With PBE, we obtain for orthorhombic ordered Pt2Si0.5Ge0.5 in Cmmm, No. 65 a density ρ of 14.84 g/cm3, a mean NN distance of 2.513 Å, a mean Si–neighbor distance (8 nearest neighbors) of 2.507 Å and a mean Ge–neighbor distance (8 nearest neighbors) of 2.544 Å.